First-principles data

With scalar-relativistic MP2, we obtain for an isolated system of one neutral nickel atom and one neutral indium atom (classical trajectories on the repulsive branch of the lowest potential curve found, at the stated c.m. energy) (remark: not checked against measurements; far from CCSD(T), as second order isn't enough) a diffusion cross section at 100 eV of 4.33 Å² and a diffusion cross section at 300 eV of 2.75 Å².
Calculations on an isolated system of one neutral phosphorus atom and one neutral selenium atom (classical trajectories on the repulsive branch of the lowest potential curve found, at the stated c.m. energy) with scalar-relativistic r2SCAN (remark: not checked against measurements) yield a diffusion cross section at 100 eV of 3.58 Å², a diffusion cross section at 300 eV of 2.05 Å², a diffusion cross section at 1000 eV of 1.02 Å² and a diffusion cross section at 3000 eV of 0.479 Å².
Calculations on an isolated system of one neutral sulfur atom and one neutral lanthanum atom (classical trajectories on the repulsive branch of the lowest potential curve found, at the stated c.m. energy) with scalar-relativistic LDA (remark: not checked against measurements) yield a diffusion cross section at 100 eV of 4.54 Å², a diffusion cross section at 300 eV of 2.73 Å², a diffusion cross section at 1000 eV of 1.34 Å² and a diffusion cross section at 3000 eV of 0.653 Å².
Calculations on an isolated pair of neutral Si and Pb atoms (lowest electronic state found, classical scattering by the repulsive part of the potential, by centre-of-mass energy) with scalar-relativistic CCSD(T) (remark: not checked against measurements) yield a diffusion cross section at 100 eV of 4.23 Å² and a diffusion cross section at 300 eV of 2.62 Å².
Calculations on an isolated system of one neutral helium atom and one neutral palladium atom (classical trajectories on the repulsive branch of the lowest potential curve found, at the stated c.m. energy) with scalar-relativistic CCSD(T) (remark: not checked against measurements) yield a diffusion cross section at 100 eV of 1.50 Å², a diffusion cross section at 300 eV of 0.787 Å², a diffusion cross section at 1000 eV of 0.336 Å² and a diffusion cross section at 3000 eV of 0.121 Å².
With scalar-relativistic ωB97M-V, we obtain for an isolated system of one neutral chromium atom and one neutral palladium atom (classical trajectories on the repulsive branch of the lowest potential curve found, at the stated c.m. energy) (remark: not checked against measurements) a diffusion cross section at 100 eV of 3.84 Å², a diffusion cross section at 300 eV of 2.43 Å², a diffusion cross section at 1000 eV of 1.37 Å² and a diffusion cross section at 3000 eV of 0.724 Å².
With scalar-relativistic ωB97M-V, we obtain for an isolated system of one neutral rhodium atom and one neutral indium atom (classical trajectories on the repulsive branch of the lowest potential curve found, at the stated c.m. energy) (remark: not checked against measurements) a diffusion cross section at 100 eV of 5.24 Å², a diffusion cross section at 300 eV of 3.37 Å², a diffusion cross section at 1000 eV of 1.88 Å² and a diffusion cross section at 3000 eV of 1.04 Å².
Calculations on an isolated pair of neutral Rh and Au atoms (lowest electronic state found, classical scattering by the repulsive part of the potential, by centre-of-mass energy) with scalar-relativistic CCSD(T) (remark: not checked against measurements) yield a diffusion cross section at 100 eV of 5.33 Å².
Calculations on an isolated pair of neutral In and Pb atoms (lowest electronic state found, classical scattering by the repulsive part of the potential, by centre-of-mass energy) with scalar-relativistic Hartree-Fock (remark: not checked against measurements) yield a diffusion cross section at 100 eV of 5.96 Å², a diffusion cross section at 300 eV of 3.95 Å², a diffusion cross section at 1000 eV of 2.28 Å² and a diffusion cross section at 3000 eV of 1.27 Å².
With scalar-relativistic Hartree-Fock, we obtain for an isolated system of one neutral boron atom and one neutral tin atom (classical trajectories on the repulsive branch of the lowest potential curve found, at the stated c.m. energy) (remark: not checked against measurements) a diffusion cross section at 100 eV of 2.68 Å², a diffusion cross section at 300 eV of 1.48 Å², a diffusion cross section at 1000 eV of 0.686 Å² and a diffusion cross section at 3000 eV of 0.290 Å².
Calculations on an isolated system of one neutral iodine atom and one neutral gold atom (classical trajectories on the repulsive branch of the lowest potential curve found, at the stated c.m. energy) with scalar-relativistic Hartree-Fock (remark: not checked against measurements) yield a diffusion cross section at 100 eV of 5.86 Å², a diffusion cross section at 300 eV of 3.92 Å², a diffusion cross section at 1000 eV of 2.29 Å² and a diffusion cross section at 3000 eV of 1.28 Å².
Calculations on an isolated system of one neutral sodium atom and one neutral tungsten atom (classical trajectories on the repulsive branch of the lowest potential curve found, at the stated c.m. energy) with scalar-relativistic PBE0 (remark: not checked against measurements) yield a diffusion cross section at 100 eV of 3.64 Å², a diffusion cross section at 300 eV of 2.11 Å², a diffusion cross section at 1000 eV of 1.09 Å² and a diffusion cross section at 3000 eV of 0.547 Å².
Calculations on an isolated system of one neutral chromium atom and one neutral cesium atom (classical trajectories on the repulsive branch of the lowest potential curve found, at the stated c.m. energy) with scalar-relativistic r2SCAN (remark: not checked against measurements) yield a diffusion cross section at 100 eV of 4.66 Å², a diffusion cross section at 300 eV of 2.86 Å², a diffusion cross section at 1000 eV of 1.50 Å² and a diffusion cross section at 3000 eV of 0.783 Å².
Calculations on an isolated system of one neutral bromine atom and one neutral ruthenium atom (classical trajectories on the repulsive branch of the lowest potential curve found, at the stated c.m. energy) with scalar-relativistic ωB97M-V (remark: not checked against measurements) yield a diffusion cross section at 100 eV of 4.56 Å², a diffusion cross section at 300 eV of 2.95 Å², a diffusion cross section at 1000 eV of 1.61 Å² and a diffusion cross section at 3000 eV of 0.843 Å².
With scalar-relativistic MP2, we obtain for an isolated system of one neutral silicon atom and one neutral ruthenium atom (classical trajectories on the repulsive branch of the lowest potential curve found, at the stated c.m. energy) (remark: not checked against measurements; far from CCSD(T), as second order isn't enough) a diffusion cross section at 100 eV of 3.57 Å², a diffusion cross section at 300 eV of 2.24 Å², a diffusion cross section at 1000 eV of 1.12 Å² and a diffusion cross section at 3000 eV of 0.539 Å².
With scalar-relativistic LDA, we obtain for an isolated system of one neutral calcium atom and one neutral lanthanum atom (classical trajectories on the repulsive branch of the lowest potential curve found, at the stated c.m. energy) (remark: not checked against measurements) a diffusion cross section at 100 eV of 4.74 Å², a diffusion cross section at 300 eV of 2.86 Å², a diffusion cross section at 1000 eV of 1.45 Å² and a diffusion cross section at 3000 eV of 0.736 Å².
With scalar-relativistic CCSD(T), we obtain for an isolated pair of neutral Sc and Ag atoms (lowest electronic state found, classical scattering by the repulsive part of the potential, by centre-of-mass energy) (remark: not checked against measurements) a diffusion cross section at 100 eV of 4.06 Å², a diffusion cross section at 300 eV of 2.49 Å², a diffusion cross section at 1000 eV of 1.37 Å² and a diffusion cross section at 3000 eV of 0.698 Å².
Calculations on an isolated system of one neutral mercury atom and one neutral thallium atom (classical trajectories on the repulsive branch of the lowest potential curve found, at the stated c.m. energy) with scalar-relativistic r2SCAN (remark: not checked against measurements) yield a diffusion cross section at 100 eV of 6.30 Å², a diffusion cross section at 300 eV of 4.18 Å², a diffusion cross section at 1000 eV of 2.45 Å² and a diffusion cross section at 3000 eV of 1.41 Å².
With scalar-relativistic LDA, we obtain for an isolated system of one neutral technetium atom and one neutral mercury atom (classical trajectories on the repulsive branch of the lowest potential curve found, at the stated c.m. energy) (remark: not checked against measurements) a diffusion cross section at 100 eV of 5.38 Å², a diffusion cross section at 300 eV of 3.49 Å², a diffusion cross section at 1000 eV of 2.05 Å² and a diffusion cross section at 3000 eV of 1.15 Å².
With scalar-relativistic r2SCAN, we obtain for an isolated system of one neutral chlorine atom and one neutral molybdenum atom (classical trajectories on the repulsive branch of the lowest potential curve found, at the stated c.m. energy) (remark: not checked against measurements) a diffusion cross section at 100 eV of 3.93 Å², a diffusion cross section at 300 eV of 2.41 Å², a diffusion cross section at 1000 eV of 1.22 Å² and a diffusion cross section at 3000 eV of 0.587 Å².
Calculations on an isolated system of one neutral argon atom and one neutral scandium atom (classical trajectories on the repulsive branch of the lowest potential curve found, at the stated c.m. energy) with scalar-relativistic ωB97M-V (remark: not checked against measurements) yield a diffusion cross section at 100 eV of 3.61 Å², a diffusion cross section at 300 eV of 2.01 Å², a diffusion cross section at 1000 eV of 0.940 Å² and a diffusion cross section at 3000 eV of 0.413 Å².
Calculations on an isolated system of one neutral tellurium atom and one neutral xenon atom (classical trajectories on the repulsive branch of the lowest potential curve found, at the stated c.m. energy) with scalar-relativistic MP2 (remark: not checked against measurements) yield a diffusion cross section at 100 eV of 6.31 Å² and a diffusion cross section at 300 eV of 3.93 Å².
Calculations on an isolated system of one neutral iodine atom and one neutral cesium atom (classical trajectories on the repulsive branch of the lowest potential curve found, at the stated c.m. energy) with scalar-relativistic Hartree-Fock (remark: not checked against measurements) yield a diffusion cross section at 100 eV of 6.96 Å², a diffusion cross section at 300 eV of 4.15 Å², a diffusion cross section at 1000 eV of 2.23 Å² and a diffusion cross section at 3000 eV of 1.17 Å².
With scalar-relativistic r2SCAN, we obtain for an isolated system of one neutral calcium atom and one neutral tantalum atom (classical trajectories on the repulsive branch of the lowest potential curve found, at the stated c.m. energy) (remark: not checked against measurements) a diffusion cross section at 100 eV of 4.23 Å², a diffusion cross section at 300 eV of 2.63 Å², a diffusion cross section at 1000 eV of 1.44 Å² and a diffusion cross section at 3000 eV of 0.754 Å².